First-principles data

HSE06 hybrid DFT predicts that neutral hydrogen at an interstitial site in Al3PO7 [R3m, #160] (relative to the pure elements, supercell of 33 atoms) (remark: doubtful: it includes the strain energy of another functional's geometry) has a defect formation energy of 4.92 eV.
DFT (PBEsol) predicts that the FeSrBa2O6 (100) surface [I4/m, #87] (d_slab = 8.8 Å) has a total magnetic moment per atom of 0.39 μ_B/atom.
DFT (PBEsol) gives Li3PS2O2 [Fmm2, #42] a mean S NN distance of 2.042 Å.
r2SCAN meta-GGA predicts that the Al2InZn2 (100) surface [I4/mmm, #139] (d_slab = 5.9 Å) has a mean nearest-neighbour (NN) spacing of 2.563 Å, a height difference between the highest and lowest nuclei in the film of 3.864 Å and a minimum distance between any two atoms of 2.340 Å.